ZrMnNi4Te6 (Pm); rev-vdW-DF2; ΔHf -0.34 eV per atom
Ta2WSi2C5 (P3m1); PBEsol; density of electronic states g(E) within roughly 0.4 eV on either side of the Fermi level 0.386 states/eV per atom
NaNbS3 (Amm2); PET-OMAD-S (machine-learned potential); atomic volume 22.2 Å³/atom
Cd4Sn4PNAs6 (P1); SevenNet-0+D3(BJ) (machine-learned potential) (remark: without LO-TO splitting); ω_max(Γ) 376 cm-1
NbMo2SiC4 (P3m1), P3m1 order with 10% unlike pairs; r2SCAN; atomic volume 12.5 Å³/atom
ZrPt3Ge4 (Pm); MACE-MPA-0 (machine-learned potential); arithmetic mean of the Voigt and Reuss shear moduli 29.52 GPa; VRH Young's modulus 82.14 GPa; Poisson's ratio (Hill) 0.391; polycrystalline longitudinal sound velocity 3.822 km s⁻¹; speed of sound (shear waves, polycrystal) 1.616 km s⁻¹; Debye temperature from elastic constants 208.5 K
GaAl3N2Sb2 (Pm); sX-LDA; calculated bandgap 0.00 eV
Sr2Au6Sn (Fm-3m); MS1; atomic volume 23.5 Å³/atom